NbS (space group P3m1), Ag substituting for Nb, 1 in 18 by r2SCAN meta-GGA -> substitution energy 1.97 eV
NaHgPO4 (space group Cmcm), As substituting for P, 1 in 4 by r2SCAN meta-GGA (remark: doubtful) -> substitution energy 4.02 eV
A15 triniobium germanide, substitutional Zn impurity at the Nb site, 1 out of 24 by r2SCAN meta-GGA -> substitution energy 0.38 eV
δ-Al<sub>3</sub>Ni<sub>2</sub>, substitutional Pd impurity at the Al site (6-fold site), 1 out of 18 by DFT (PBEsol) -> substitution energy 1.48 eV